DFT results

Formula  Symmetry  System  Functional  Remark  Result
Mg5Pt  Pmma  -  r2SCAN meta-GGA  -  calculated band gap including spin-orbit coupling 0.00 eV
KHg(CN)2Cl·H2O  Pnma  -  r2SCAN+rVV10  -  calculated smallest same-k valence-to-conduction gap with SOC 3.37 eV
C6H18Cl2CoN18O4  P1  -  r2SCAN+rVV10  -  separation of the two highest valence bands in the VBM spin channel 0.89 eV; separation of the valence-band edges of the two spin channels 0.62 eV
Pd2Al5  C2/c  -  r2SCAN meta-GGA  -  Im ε_inter at ħω = 0.5 eV 40; Im ε_inter at ħω = 0.75 eV 31; Im ε_inter at ħω = 1 eV 34; Im ε_inter at ħω = 1.25 eV 29; Im ε_inter at ħω = 1.5 eV 31; Im ε_inter at ħω = 2 eV 26
SrLa4Al4TiO15  Pmma  -  r2SCAN meta-GGA  -  average net Bader charge per Sr atom 1.62 e; average net Bader charge per La atom 2.16 e; average net Bader charge per Al atom 2.59 e; average net Bader charge per Ti atom 2.33 e; average net Bader charge per O atom -1.53 e
GeSiSe3  C2/m  -  HSE06 hybrid DFT  -  calculated min. direct gap 1.57 eV; calculated band gap including spin-orbit coupling 1.53 eV
YAgSnSe3  Cmcm  -  r2SCAN shifted to the HSE06 gap  -  refractive index n (λ → ∞) 3.24; ε∞ 10.5; index of refraction at 589 nm 3.93; long-wavelength birefringence 0.259; Δn(589 nm) 0.373; optical absorption edge at 1 μm⁻¹ (direct transitions only) 2.26 eV
Na3LiZnRuO6  C2  -  r2SCAN meta-GGA  -  formation enthalpy -1.6 eV/atom
MnAl2Si  P63/mmc  -  r2SCAN meta-GGA  metallic, and in good metals electrons carry most of the heat  Pugh's ductility index (B/G) 1.55; vl 7.67 km/s; shear sound velocity 4.52 km/s; Debye velocity 5.01 km/s; Debye temperature 624 K; minimum lattice thermal conductivity κ_min 1.6 W/(m K)
CaScPd2As2  P63/mmc  -  r2SCAN meta-GGA  -  elastic stiffness constant C11 173 GPa; elastic stiffness constant C12 103 GPa; elastic stiffness constant C13 49.8 GPa; elastic stiffness constant C33 102 GPa; elastic stiffness constant C44 29.6 GPa
TiNiRhSn  F-43m  -  r2SCAN meta-GGA  -  titanium 3d occupation number per atom 2.8; Ti 3d-band center vs. EF (occupied states) -2.54 eV; nickel 3d occupation number per atom 8.9; Ni 3d-band center vs. EF (occupied states) -2.01 eV; rhodium 4d occupation number per atom 8.5; Rh 4d-band center vs. EF (occupied states) -3.19 eV
Ca8Rh2Pt  Cm  -  r2SCAN meta-GGA  -  rhodium 4d occupation number per atom 9.1; Rh 4d-band center vs. EF (occupied states) -1.78 eV; platinum 5d occupation number per atom 9.6; Pt 5d-band center vs. EF (occupied states) -3.05 eV
Mn2P5O16  P2/c  -  r2SCAN+U  -  hull distance 14 meV/atom; calculated density 2.82 g cm⁻³
Sr2PtZn3Sn4  P-4m2  -  r2SCAN meta-GGA  -  Im ε_inter at ħω = 3 eV 13; Im ε_inter at ħω = 5 eV 6.6
La2Ni16Ga  R3m  -  r2SCAN meta-GGA  -  worst-axis ρ0λ 20.5 ×10⁻¹⁶ Ω m²; current spin polarization 61 %
ThCr2Si2-type BaRu2As2  -  -  r2SCAN meta-GGA  -  shear modulus μ 41.8 GPa; modulus of elasticity 108 GPa; Poisson's ratio ν 0.29; calculated density 7.57 g cm⁻³; bulk modulus (K) 79.9 GPa; Ranganathan–Ostoja-Starzewski anisotropy index 1.1
PdPtAuAl  P4mm  -  r2SCAN meta-GGA  -  optical absorption per unit volume of a small spherical particle in water between 400 and 700 nm 25 μm²/μm³; optical absorption per unit volume of a small spherical particle in water between 700 and 1350 nm 4.3 μm²/μm³
Y2CuAuGe2  P3m1  -  r2SCAN meta-GGA  -  yttrium 4d occupation number per atom 2.1; Y 4d-band center vs. EF (occupied states) -3.28 eV; copper 3d occupation number per atom 9.7; Cu 3d-band center vs. EF (occupied states) -3.75 eV; gold 5d occupation number per atom 9.5; Au 5d-band center vs. EF (occupied states) -5.90 eV
NbV2Pt8  C2/m  -  r2SCAN meta-GGA  -  formation enthalpy -0.6 eV/atom
Y3ScSe4  Cmmm  -  r2SCAN meta-GGA  -  elastic stiffness constant C11 134 GPa; elastic stiffness constant C12 24.4 GPa; elastic stiffness constant C13 95.4 GPa; elastic stiffness constant C22 207 GPa; elastic stiffness constant C23 24.5 GPa; elastic stiffness constant C33 134 GPa
Ca2AuZn4Ge3  P-4m2  -  r2SCAN meta-GGA  -  mean imaginary part of the interband dielectric function from 800 to 2500 nm 18
LaNiSi2  Cmcm  -  r2SCAN meta-GGA  -  mean imaginary part of the interband dielectric function from 800 to 2500 nm 22
AgGa3As2Se2  P-4m2  -  r2SCAN meta-GGA  -  me* 0.07 m_e
HfCuSiAs  P4/nmm  -  r2SCAN meta-GGA  -  magnitude of the As quadrupole coupling constant 84.2 MHz; highest pure quadrupole resonance frequency of arsenic 42.1 MHz
LuB4 (lutetium tetraboride)  P4/mbm  -  r2SCAN meta-GGA  -  L* (CIELAB colour) 65; CIELAB a* (+ red, − green) 6; CIELAB b* (+ yellow, − blue) 3; CIE 1976 a,b chroma 7
C7H7ClN2  P-1  -  r2SCAN+rVV10  -  valence-band hole effective mass at an angle of 3° to a 0.86 m_e; hole mass mh at 6° off the b-axis 6.8 m_e; hole eff. mass (3° from ab-plane normal) 7.4 m_e
Sc6Ir5Al  Immm  Ir-193 Mossbauer data  r2SCAN meta-GGA  -  average isomer shift relative to Ir metal 1.28 mm/s
ZrMn4B2  Cmmm  -  r2SCAN meta-GGA  -  calculated VBM–CBM gap 0.0 eV
CrHf3Se8  R-3m  -  HSE06 hybrid DFT  -  calculated VBM–CBM gap 0.0 eV
Zr4Re2N  Fd-3m  -  r2SCAN meta-GGA  -  bulk modulus K 194 GPa
Zr2Zn2In  Cmmm  -  r2SCAN meta-GGA  -  L* (CIELAB colour) 76; CIELAB a* (+ red, − green) 1; CIELAB b* (+ yellow, − blue) 0.00; CIE 1976 a,b chroma 1
YCu2Ge2  P4/nmm  -  r2SCAN meta-GGA  -  bare plasma frequency ωpl 4.90 eV; Fermi-surface rms average of vF 6.71 ×10⁵ m/s; ρλ 14.7 ×10⁻¹⁶ Ω m²; lowest plasma frequency ωp 4.45 eV; Drude plasma energy (maximum over directions) 5.11 eV; resistivity–mean free path product along the best axis 13.8 ×10⁻¹⁶ Ω m²